Computed values

Q: What does r2SCAN give for Al2Se3 (space group I41md)?
A: The mean electron effective mass is 0.35 m_e.

Q: What does HSE06+D3(BJ) give for C5H4N2O3Se2 (space group P-1, no. 2)?
A: The mean electron effective mass is 2.62 m_e.